Computed values

When Ge5 Se6 in C2/m, #12 is calculated with r²SCAN-L, the density of states within about 0.4 eV of the Fermi energy is 0.450 states/eV per atom.
We ran HSE06 on the Si(P) defect (next to 3 Al and 1 In) in Al2 In1 P2 Sb1 in P3m1, #156 (12.5% Si doping) and found that its density of states within about 0.4 eV of the Fermi energy is 0.077 states/eV per atom.
When the Sn(Si) defect (site 2 of 3) in Fe6 Si6 Y1 in P6/mmm, #191 (1-in-18 replacement) is calculated with r²SCAN, the density of states within about 0.4 eV of the Fermi energy is 0.461 states/eV per atom, the near-EF spin polarization is -16.75 %, the total magnetization of the cell is 36.64 Bohr magnetons and the maximum local spin moment is 2.286 Bohr magnetons.
We ran PBEsol on Co1 Hf2 Ta2 Zr1 in I-4m2, #119 and found that its density of states within about 0.4 eV of the Fermi energy is 1.055 states/eV per atom and its E_mix (ref. ZrHf4Co and ZrTa4Co, both P4/mmm) is 24.70 meV atom⁻¹.
We ran r²SCAN+D3(BJ)-ATM on La4 Sb1 Se3 in Pmmm, #47 and found that its density of states within about 0.4 eV of the Fermi energy is 0.570 states/eV per atom.
When Al4 Ba1 Sr1 in F-43m, #216 is calculated with SG4, the density of states within about 0.4 eV of the Fermi energy is 0.507 states/eV per atom.
When the Sn(Si) defect in Cu1 Sc3 Si2 Zn3 in P31m, #157 (1-in-6 replacement) is calculated with r²SCAN+rVV10+SOC, the density of states within about 0.4 eV of the Fermi energy is 0.291 states/eV per atom.
We ran optPBE-vdW on the Mn(Fe) defect (site 2 of 2) in 6H-BaFeO3 in P63/mmc, #194 (1-in-6 replacement) and found that its density of states within about 0.4 eV of the Fermi energy is 0.279 states/eV per atom, its near-EF spin polarization is -27.12 %, its total magnetization of the cell is 20.99 Bohr magnetons and its maximum local spin moment is 3.655 Bohr magnetons.
We ran r²SCAN on the neutral Si(i) defect in C1 Ge4 Si1 in I-4m2, #119 (periodic cell with 30 atoms) and found that its density of states within about 0.4 eV of the Fermi energy is 0.043 states/eV per atom.
We ran HSE06 on the In(Nb) defect in Nb1 Rh1 in P4/mmm, #123 (1-in-16 replacement) and found that its density of states within about 0.4 eV of the Fermi energy is 0.671 states/eV per atom.
When the Sn(In) defect in In3 Te4 in P-43m, #215 (1-in-12 replacement) is calculated with PBEsol, the density of states within about 0.4 eV of the Fermi energy is 0.437 states/eV per atom.
We ran r²SCAN+SOC on the Zr(La) defect in Ga3 La2 Sn1 Zn4 in C222, #21 (1-in-6 replacement) and found that its density of states within about 0.4 eV of the Fermi energy is 0.258 states/eV per atom.